Simulation summary

At the HSE06 level, monoclinic CaBeSiO$_4$ (Cc) shows a calculated least direct gap of 6.87 eV.
At the r²SCAN+rVV10 level, a (10-11) slab of rhombohedral RbHg$_3$Cd$_3$GeAs$_3$S$_{12}$ (R3) (remark: may be polar) shows a surface energy of 0.58 J/m2.
According to r²SCANh, tetragonal LiAlTiO$_4$ (P4$_3$22) has an energy of formation of -3.13 eV/atom.
According to Boltzmann equation in r²SCAN+rVV10, cubic PtSiS (P2$_1$3) (temperature: 300) has a mean lattice thermal conductivity at 300 K by the Boltzmann equation in r2SCAN of 45.04 W/(m K), a lattice thermal conductivity in its worst direction at 300 K by the Boltzmann equation in r2SCAN of 45.04 W/(m K), a ratio of the best direction's lattice thermal conductivity to the worst's at 300 K by the Boltzmann equation in r2SCAN of 1.00, a mean width of the phonons, as a share of their frequency, at 300 K by the Boltzmann equation in r2SCAN of 0.23 % and a share of the lattice thermal conductivity that is tunnelling between modes at 300 K by the Boltzmann equation in r2SCAN of 0.16 %.
At the r2SCAN level, cubic Ca$_3$FeSb (Pm-3m) shows a net moment of 0.00 μB/atom.
At the r²SCAN+rVV10 level, tetragonal ordered InI$_{0.5}$Cl$_{0.5}$ (I-4m2) shows a calculated least direct gap of 1.48 eV and a calculated band gap with spin-orbit coupling of 1.18 eV.
At the r²SCAN+rVV10 level, a (10-14) slab of rhombohedral NaAcS$_2$ (R-3m) shows a surface energy of 0.54 J/m2.
At the r2SCAN level, orthorhombic CaIrGa$_4$ (Pmma) shows a logarithmic mean energy of the phonons that couple in r2SCAN of 11.4 meV, a London penetration depth without defects in r2SCAN of 61 nm, a coherence length without defects in r2SCAN of 4730 nm and a product of λ and the phonons' mean square energy in r2SCAN of 83 meV².
According to r2SCAN, tetragonal ditungsten boride (W$_2$B) (I4/mcm) has a shear modulus of 168 GPa and a Young's modulus of 435 GPa.
At the the Boltzmann equation for a metal (r²SCAN, scaled by Ziman's formula, with PBEsol's spin-orbit correction) level, rhombohedral ordered Ta$_{0.5}$Nb$_{0.5}$C (R-3m) (spin-orbit: if heavy) shows a phonon-limited resistivity at 77 K by Ziman's formula in r2SCAN, with any correction for spin-orbit coupling of 3.25 μΩ cm.
According to Boltzmann equation in r²SCAN+U, trigonal CuBe$_2$CoO$_4$ (P-3m1) (temperature: 300) has a mean lattice thermal conductivity in r2SCAN+U at 300 K of 123.8 W/(m K), a lattice thermal conductivity in its worst direction at 300 K by the Boltzmann equation in r2SCAN+U of 60.48 W/(m K), a ratio of the best direction's lattice thermal conductivity to the worst's at 300 K by the Boltzmann equation in r2SCAN+U of 2.57, a mean width of the phonons, as a share of their frequency, at 300 K by the Boltzmann equation in r2SCAN+U of 0.36 % and a share of the lattice thermal conductivity that is tunnelling between modes at 300 K by the Boltzmann equation in r2SCAN+U of 0.17 %.
In experiments on NiF2 (P42/mnm), the bulk modulus is 119 GPa. According to r²SCAN+U, rutile nickel fluoride (P4$_2$/mnm) has a bulk modulus of 125 GPa.